DFT results

Substitutional P on the O site (PO) (4-fold site) in Ca₂ZnO₃ (space group Cmc2₁) (1-in-24 replacement) was studied in HSE (remark: doubtful), where its computed largest E_g near the Fermi energy equals 1.332 eV.
Within HSE, MnPt₃Cu(001) (space group Cmcm) (t_film = 3.9 Å) (remark: not the ground state) is found to have a net magnetization of 1.09 μB/atom.
A freestanding sheet of Al₂S₂Se (space group C2/m) (1L) was studied in r2SCAN+D3(BJ), where its ΔH_f equals -1.08 eV per atom.
Within evGW@r2SCAN, a neutral Se antisite on the Te site (SeTe) in CdZn₂SeTe₂ (space group C222) (24-atom supercell) is found to have a computed largest E_g near the Fermi energy of 0.770 eV and a computed ε(lowest unoccupied) − ε(highest occupied) of 0.770 eV.
H₄FeNBr₃ (space group P6₃) was studied in PBEsol+DMFT, where its largest long-lived d-shell local moment in the paramagnetic state equals 3.871 Bohr magnetons and its maximum equal-time d-shell moment equals 3.888 Bohr magnetons.
Within HSE, a neutral Sr-on-Na antisite in NaSrRu2O6 (space group Pmc21) (40-atom cell, from the pure elements) (remark: doubtful: it includes the strain energy of another functional's geometry) is found to have an E_f of -3.38 eV.
A neutral In vacancy (site 4 of 4) in In4Ga3As6Sb (space group R3m) (42-atom cell, from the pure elements) was studied in GGA-PBEsol (remark: doubtful), where its E_f equals 2.87 eV.
A neutral Ti antisite on the W site (TiW) (site 1 of 3) in TiTa₆W₅ (space group Immm) (24-atom supercell) was studied in MS1, where its N(E) within ~0.4 eV of E_F equals 0.956 states/eV per atom.
Within HISS+SOC, KRhSe₂(101̄0) (space group P3̄m1) (t_film = 13.2 Å) is found to have a valence band maximum below the vacuum level of 4.64 eV.
Mg₂Zn₄S₅Se (space group Cm) was studied in HSE, where its computed largest E_g near the Fermi energy equals 3.228 eV and its computed ε(lowest unoccupied) − ε(highest occupied) equals 3.228 eV.
Ti₇Cr₆(101̄1) (space group R3̄m) (t_film = 12.3 Å) was studied in HSE (remark: doubtful: it includes the strain energy of another functional's geometry), where its surface formation energy equals 2.49 J m-2.
Experiment gives undoped MgO (rock salt, Fm-3m) a band gap of 7.7 eV. Within r2SCAN+D3(BJ), Pd substituting for Mg in MgO (space group Fm-3m) (1 in 27) (remark: doubtful) is found to have a computed largest E_g near the Fermi energy of 1.955 eV.
Within GGA-PBEsol, Ga₂AlP₃ (space group C222) is found to have a volume per atom of 20.2 Å³ per atom.
Within HSE, CdHg₂Zn₂Se₅(112̄0) (space group R3m) (t_film = 8.4 Å) is found to have an E_vac − E_CBM of 4.21 eV.
Substitutional Li on the Cu site (LiCu) in CuAu-type CuInS₂ (1-in-8 replacement) was studied in optB88-vdW (remark: doubtful: it includes the strain energy of another functional's geometry), where its substitution energy E_sub equals -1.92 eV.
Within HSE06+D3(BJ), Si substituting for C in ZnC (space group P-3m1) (1 in 18) is found to have a substitution energy E_sub of 2.98 eV.